DFT (r2SCAN) predicts that Al<sub>4</sub>Au<sub>3</sub>Pu<sub>2</sub>Si<sub>2</sub> (Cmmm, No. 65) has a total magnetic moment per atom of 0.0 μ_B/atom.